BaLa₄As₄S [I4/mmm] by r²SCAN+rVV10 → density 5.66 g/cm³, energy above competing phases 33 meV/atom, cohesive energy 5.37 eV/atom
GdIn₇Se₂₀ [P2₁] by HSE06 hybrid DFT → computed band gap 1.96 eV
Ga₂TeSe [R3m] by r2SCAN meta-GGA → density 5.00 g/cm³, energy above competing phases 35 meV/atom, cohesive energy 3.15 eV/atom
CsSc₂₆C₂₀ [Fm3̄m] by r2SCAN meta-GGA → energy of formation -0.45 eV per atom